B1 calcium oxide, -0.8% biaxial strain in the (111) plane / LDA / min. optical phonon freq. at Γ (imag. as negative): 299.1 cm⁻¹ / orientationally averaged electronic relative permittivity ε_r,∞: 3.884 / orientationally averaged refractive index in the long-wavelength limit: 1.971 / birefringence (n_e − n_o): 0.006; vs measured: unstrained CaO (Fm-3m): refractive index = 1.837 (single crystal, at 589 nm, 298 K); unstrained CaO (rock-salt, Fm-3m): electronic permittivity = 3.3
LaAgCdSb2 (space group P3m1, #156) / SevenNet-0 (machine-learned potential) / min. optical phonon freq. at Γ (imag. as negative): 44.36 cm⁻¹